DFT results

DFT (PBEsol) run on MnFePtNi9 in P4mm, -2.4% biaxial strain in the (110) plane, other dimensions held finished: near-Fermi-level density of states (DOS, window half-width ≈ 0.4 eV) = 1.091 states/eV per atom, degree of spin polarisation around E_F = -31.86 %, maximum site-projected spin moment = 2.946 μB, E_strain = 23.95 meV/atom, mean in-plane stress (negative in compression) = -14.51 GPa
AM05+SOC run on WMoAl10 in P312 finished: near-Fermi-level density of states (DOS, window half-width ≈ 0.4 eV) = 0.198 states/eV per atom
r2SCAN meta-GGA run on Ti6NbN7 in R-3m, -0.75% uniaxial strain along [0001] finished: near-Fermi-level density of states (DOS, window half-width ≈ 0.4 eV) = 0.419 states/eV per atom
DFT (PBE) run on HfZr2Ti3N6 in P3m1, +1% biaxial strain in the (11-20) plane finished: near-Fermi-level density of states (DOS, window half-width ≈ 0.4 eV) = 0.392 states/eV per atom, E_strain = 3.323 meV/atom, mean in-plane stress (negative in compression) = 4.978 GPa